- Mn2SiS4 olivine: r2SCAN and HSE06 highest longitudinal-optic (LO) polar mode frequency 582 cm^-1
- yttrium sesquioxide (R-3c): r2SCAN highest longitudinal-optic (LO) polar mode frequency 624 cm^-1
- SnGe4Te4Se (R3m): r2SCAN and r2SCAN+rVV10 highest longitudinal-optic (LO) polar mode frequency 184 cm^-1
- Ni3VO4(AsO4) (C2/m): r2SCAN+U and HSE06 highest longitudinal-optic (LO) polar mode frequency 924 cm^-1
- La(SeO3)F (P-1): r2SCAN highest longitudinal-optic (LO) polar mode frequency 878 cm^-1
- CdZnTeSe (R3m): r2SCAN and r2SCAN+rVV10 highest longitudinal-optic (LO) polar mode frequency 212 cm^-1
- RbYO2 (R-3m): r2SCAN highest longitudinal-optic (LO) polar mode frequency 521 cm^-1
- Ba2GdNbO6 (I4/m): r2SCAN and HSE06 highest longitudinal-optic (LO) polar mode frequency 699 cm^-1
- BaSr2MgSi2O8 (P-3m1): r2SCAN highest longitudinal-optic (LO) polar mode frequency 1078 cm^-1
- CaBi2Te4 (R-3m): r2SCAN and r2SCAN+rVV10 highest longitudinal-optic (LO) polar mode frequency 221 cm^-1
- Tl2SiSe3 (P-1): r2SCAN and r2SCAN+rVV10 highest longitudinal-optic (LO) polar mode frequency 468 cm^-1
- TlMnF4·H2O (C2/c): r2SCAN+U and HSE06 highest longitudinal-optic (LO) polar mode frequency 3605 cm^-1
- Rb4K2Fe2O5 (C2/m): r2SCAN+U and HSE06 highest longitudinal-optic (LO) polar mode frequency 706 cm^-1
- CrO(SeO4) (P-1): r2SCAN and PBEsol+U highest longitudinal-optic (LO) polar mode frequency 937 cm^-1
- double perovskite Gd2ZnTiO6: r2SCAN and HSE06 highest longitudinal-optic (LO) polar mode frequency 691 cm^-1
- Sr2HfS4 (Pbam): r2SCAN and r2SCAN+rVV10 highest longitudinal-optic (LO) polar mode frequency 344 cm^-1